crystal & symmetry & theory & result \\
\hline
trigonal Ge$_2$Te$_3$ & P$\bar{3}$1m & r²SCAN+rVV10 & shear modulus 13.2 GPa; Young's modulus 34.8 GPa; Poisson ratio 0.32; density 5.95 g/cm³; hydrostatic bulk modulus 29.2 GPa; universal anisotropy index 2.8 \\
rhombohedral DyH$_2$Br & R$\bar{3}$m & r²SCAN+rVV10 & field gradient Vzz (Br) 3.98 ×10²¹ V/m²; field gradient's asymmetry (Br) 0.00; quadrupole coupling size (Br) 29.7 MHz; highest NQR line (Br) 14.9 MHz \\
cubic Zr$_4$C$_3$N & Pm$\bar{3}$m & r²SCAN & interband ε2 (0.5 eV) 26; interband ε2 (0.75 eV) 19; interband ε2 (1 eV) 9.5; interband ε2 (1.25 eV) 7.7; interband ε2 (1.5 eV) 8.7; interband ε2 (2 eV) 9.1 \\
hexagonal Cu$_3$MgCa$_2$ & P6$_3$/mmc & r²SCAN & absorption of a small sphere in water (400 to 700 nm) 36 μm²/μm³; absorption of a small sphere in water (700 to 1350 nm) 2.6 μm²/μm³ \\
monoclinic SnAu$_7$ & C2/m & r²SCAN & field gradient Vzz (Sn) 2.39 ×10²¹ V/m²; field gradient's asymmetry (Sn) 0.75 \\
orthorhombic Cu$_3$CoLa$_2$ & Pmm2 & r²SCAN & plasma frequency 2.91 eV; rms Fermi velocity 3.20 ×10⁵ m/s; resistivity times mean free path 20.5 ×10⁻¹⁶ Ω m²; lowest plasma frequency 2.40 eV; highest plasma frequency 3.48 eV; resistivity times mean free path along best axis 15.7 ×10⁻¹⁶ Ω m² \\
tetragonal CaSr$_{12}$Ba$_3$ & P4/mmm & r²SCAN & density 2.68 g/cm³ \\
orthorhombic PtTaS$_5$ & Cmcm & r²SCAN+rVV10 & wavelength (dip in reflectance) 630 nm; reflectance (dip in reflectance) 34 % \\